Computed values

[PBEsol+D3(BJ)] K3NaZn2Sn2 (Pm, No. 6), neutral H interstitial defect (H_i), 32-atom host supercell (remark: doubtful): net magnetic moment of the simulation cell (spin only) = 0.261 Bohr magnetons, highest spin magnetic moment among all atomic sites = 0.010 Bohr magnetons
[hybrid DFT (HSE06)] (110)-oriented Ca2Ti3O8 surface (C2/m, No. 12), d_slab = 5.2 Å: calculated bandgap energy = 4.62 eV